Simulation summary

[DFT (r2SCAN)] Gd2CoAl4Ge2 in #139: elastic modulus c11 = 207 GPa, elastic modulus c12 = 52.1 GPa, elastic modulus c13 = 35.9 GPa, elastic modulus c33 = 210 GPa, elastic modulus c44 = 58.1 GPa, elastic modulus c66 = 80.5 GPa
[DFT (r2SCAN)] Ba8ZnGe2 in #12: elastic modulus c46 = -1.4 GPa
[DFT (r2SCAN)] La3Zn2In4 in #12: elastic modulus c46 = -3.3 GPa
[r2SCAN+rVV10] C16H8Cl2N6NiO4 in #2: elastic modulus c24 = -1.7 GPa, elastic modulus c25 = 0.0 GPa, elastic modulus c26 = -9.5 GPa, elastic modulus c34 = -0.4 GPa, elastic modulus c35 = -26.0 GPa, elastic modulus c36 = -7.1 GPa
[DFT (r2SCAN)] Zr4ZnGa3 in #25: elastic modulus c11 = 198 GPa, elastic modulus c12 = 110 GPa, elastic modulus c13 = 52.3 GPa, elastic modulus c22 = 153 GPa, elastic modulus c23 = 72.1 GPa, elastic modulus c33 = 264 GPa
[DFT (r2SCAN)] Dy2O2(SO4) in #15: elastic modulus c46 = -1.4 GPa
[DFT (r2SCAN)] β-Ag2Te in P21/c: elastic modulus c44 = 12.7 GPa, elastic modulus c55 = 10.5 GPa, elastic modulus c66 = 17.6 GPa, elastic modulus c15 = -4.5 GPa, elastic modulus c25 = -4.1 GPa, elastic modulus c35 = -4.2 GPa
[DFT (r2SCAN)] Ca8RhSn2 in #12: elastic modulus c11 = 47.8 GPa, elastic modulus c12 = 23.7 GPa, elastic modulus c13 = 17.3 GPa, elastic modulus c22 = 63.1 GPa, elastic modulus c23 = 22.0 GPa, elastic modulus c33 = 51.3 GPa